Task: estimate the r²SCAN+U result for Rb3Fe(PO4)2 (C2/m).
Answer: distance between the nearest phosphorus and oxygen atoms 1.52 Å, distance between the nearest iron and oxygen atoms 2.02 Å and distance between the nearest rubidium and oxygen atoms 2.77 Å